DFT results

The band of the rock of CH3 bonded to N (mixed with the antisymmetric deformation of CH3 bonded to N; the highest in wavenumber of 3 such; 3 modes per cell) at the reacting site after the step O-H* + HfCp(NMe2)3 → O-Hf(NMe2)3* + CpH on α-cristobalite SiO$_2$(101) slab bearing 4.9 single silanols (≡Si-OH) per square nanometer of surface (in-plane cell area of 1.6 nm²) was studied in r2SCAN+rVV10 (remark: the product may have lower forms), where its portion of the band attributable to the stated motion equals 67 %.

Within r2SCAN+rVV10, the band of the rock of CH3 bonded to N (mixed with the antisymmetric N-C stretch of CH3 bonded to N; the lower in wavenumber of 2 such; 12 modes per cell) at the reacting site after the step Ti(NMe2)4 → Ti(NMe2)3* + NMe2* on Ru(0001) covered by a quarter monolayer of hcp-hollow O in a (2×2) structure (in-plane cell area of 1.0 nm²) (remark: the product may have lower forms) is found to have a portion of the band attributable to the stated motion of 79 %.